DFT results

According to r2SCAN+D3(BJ), Al3 Ca3 Ga2 Zn1 (No. 189) (remark: doubtful: it includes the strain energy of another functional's geometry) has an energy of formation of -0.41 eV per atom.
According to PET-OMat-S (machine-learned potential), Mo1 Ni1 O3 (No. 148) (-1% biaxial strain parallel to (0001)) (remark: doubtful: it relaxed to a cell whose proportions differ from the given one's by over 8%) has an energy relative to the unstrained cell of 1.683 meV/atom and a mean in-plane stress, positive in tension of -2.402 GPa.